| compound | symmetry | system | functional | remark | result |
|---|---|---|---|---|---|
| C5Si4Ta | P3m1 | - | GFN1-xTB (tight binding) | - | cell volume per atom 12 Å³/atom |
| MgZn3O4 | Amm2 | - | LDA | - | conduction-band effective mass 0.22 m_e |
| ordered Hf0.5Zr0.5SnSe4 | - | 2D slab, +2.4% uniaxial strain along a shortest lattice vector, other dimensions held | PET-OMat-S (machine-learned potential) | - | E(ε) − E(0) 4.489 meV/atom; uniaxial stress (tension positive) 1.344 N/m |
| 24R-silicon carbide | R3m | +0.75% uniaxial strain along [0001] | Tersoff (force field) | - | E(ε) − E(0) 0.866 meV/atom; uniaxial stress σ (positive in tension) 3.756 GPa |
| MgCdAlGa3O8 | R3m | - | PBE | doubtful: it includes the strain energy of another functional's geometry | formation energy from the elements -2.0 eV/atom |
| ordered InP0.5As0.5 | Cm | +0.8% biaxial strain in the (001) plane | GFN1-xTB (tight binding) | - | cell volume per atom 27 Å³/atom |
| Al4Co2IrNi | Pmm2 | - | PBE | doubtful: it includes the strain energy of another functional's geometry | formation energy from the elements -0.7 eV/atom |
| O6RbV2Y | P4/mmm | - | PET-OMat-S (machine-learned potential) | - | lowest zone-center optical phonon frequency (negative if imaginary) -177.4 cm-1 |